InGaZnO4 (amorphous), In atom (bonded to 5 O; to 6 O without the defect; 2.10 Å from the defect) at an O vacancy (charge +2; the missing O was bonded to 3 In and 1 Zn; nearest metals In at 2.1 Å, Zn at 2.2 Å, In at 2.4 Å, In at 2.9 Å and Ga at 3.0 Å) / HSE06 on r2SCAN geometries (remark: such values missed their lab check, which had only other elements; a learned potential made the glass) / nuclear quadrupole interaction constant C_Q(¹¹⁵In): 136 MHz